At the AM05 level, tetragonal Ti₂Ni (#139) shows a density of states within about 0.2 eV of the Fermi energy of 0.766 states/eV per atom and an average Fermi velocity of 3.364 10⁵ m/s.
At the HSE06 hybrid DFT level, trigonal CaMgZn₂Al₂ (#164) shows a density of states within about 0.2 eV of the Fermi energy of 0.296 states/eV per atom.
At the r2SCAN meta-GGA level, rhombohedral LaCo₂Ga (#166) shows a density of states within about 0.2 eV of the Fermi energy of 0.565 states/eV per atom, an average Fermi velocity of 3.795 10⁵ m/s, a spin polarisation near the Fermi level of -22.74 % and a largest single-site spin moment (m_max) of 1.676 Bohr magnetons.
At the HISS level, tetragonal Ir₅Al₄Ge (#123) ([110] axis strained uniaxially by -1%) shows a density of states within about 0.2 eV of the Fermi energy of 0.172 states/eV per atom and a stress along the uniaxial loading direction (positive for tension) of -3.257 GPa.
At the optB86b-vdW level, monoclinic VSnSSe₃ (#8) (in the unit cell of ZrSnSSe₃) shows a density of states within about 0.2 eV of the Fermi energy of 0.517 states/eV per atom, a spin polarisation near the Fermi level of 87.63 % and a largest single-site spin moment (m_max) of 1.300 Bohr magnetons.
According to PBEsol+D3(BJ), Ba2AgCu (R3m) (-1% biaxial strain in the (11-20) plane) has a density of states within about 0.2 eV of the Fermi energy of 0.686 states/eV per atom and an average Fermi velocity of 3.645 10⁵ m/s.
At the revTPSS level, δ′-NbN (P63/mmc) (at 10 GPa) shows a density of states within about 0.2 eV of the Fermi energy of 0.199 states/eV per atom and an average Fermi velocity of 4.562 10⁵ m/s.
Measurements on TiN (Fm-3m) find a plasma energy of 7 eV. According to r2SCAN meta-GGA, rock-salt TiN (Fm-3m) has a density of states within about 0.2 eV of the Fermi energy of 0.405 states/eV per atom, an average Fermi velocity of 7.306 10⁵ m/s, an intraband plasma frequency ω_p (isotropic average) of 7.867 eV and a ⟨ρλ⟩ (orientational average) of 5.988 10⁻¹⁶ Ω m².
According to mBEEF, Cr3Si-type Ti₃Pt has a density of states within about 0.2 eV of the Fermi energy of 1.183 states/eV per atom.
At the AM05 level, cubic ZrIrZnIn (#216) ([110] axis strained uniaxially by +1%) shows a density of states within about 0.2 eV of the Fermi energy of 0.216 states/eV per atom and an average Fermi velocity of 2.629 10⁵ m/s.
According to rVV10, MoSeTe (P-3m1) has a density of states within about 0.2 eV of the Fermi energy of 0.491 states/eV per atom.
According to vdW-DF3-opt2, trigonal Sc₂HfIr₂ (#164) has a density of states within about 0.2 eV of the Fermi energy of 0.596 states/eV per atom.
According to SCAN+rVV10, cubic YAg₄Al (#216) (in the unit cell of YAg₄In) (remark: doubtful: the average over energy may be far from the value at the Fermi level itself, and can even change the other way) has a density of states within about 0.2 eV of the Fermi energy of 0.163 states/eV per atom.
According to GGA-PBEsol, hexagonal ordered SrGa₁.₅Al₀.₅ (#187) (remark: doubtful) has a density of states within about 0.2 eV of the Fermi energy of 0.454 states/eV per atom.
According to r2SCAN-L, cubic Ca₃Zn (#221) (in the unit cell of Ca₃Mg) has a density of states within about 0.2 eV of the Fermi energy of 1.115 states/eV per atom.
At the HSE06 hybrid DFT level, monoclinic CoPtAl₅ (#8) (in the unit cell of CoNiAl₅) shows a density of states within about 0.2 eV of the Fermi energy of 0.247 states/eV per atom.